Calculated properties

With PW91, we obtain for ordered Ge<sub>0.5</sub>Si<sub>2.5</sub>N<sub>4</sub> [F-43m, #216] a theoretical VBM–CBM gap of 3.48 eV. With PET-MAD-S 1.6+D3(BJ) (machine-learned potential), we obtain for ordered W<sub>0.5</sub>Mo<sub>0.5</sub>O<sub>2</sub> [P-6m2, #187] a c<sub>44</sub> of 12.21 GPa and a VRH Poisson's ratio of 0.222. With PBEsol, we obtain for CaFe2PbO6 [P4/mmm] a magnetization M of 0.72 μB per atom. With PBEsol, we obtain for VMoCo2Si2 [Pmn21] (-1.5% biaxial strain in the (001) plane) an average volume per atom of 11.8 Å^3/atom. Calculations on ordered Si<sub>0.5</sub>Ge<sub>0.5</sub> [Imm2, #44] with PET-OMAD-S (machine-learned potential) yield an average volume per atom of 21.2 Å^3/atom. With r2SCAN+rVV10, we obtain for In<sub>2</sub>AlB<sub>3</sub>N<sub>6</sub> [P3m1, #156] a theoretical VBM–CBM gap of 0.00 eV. With PBE, we obtain for CdSnAl4O8 [F-43m] (on the lattice of CdZnAl4O8) an avg. NN distance r<sub>NN</sub> of 1.950 Å and an average distance from the Sn site to its 4 nearest neighbors of 2.127 Å. With SevenNet-l3i5 (machine-learned potential), we obtain for GaBAsSb [R3m] a formation energy from the elements of 0.10 eV per atom.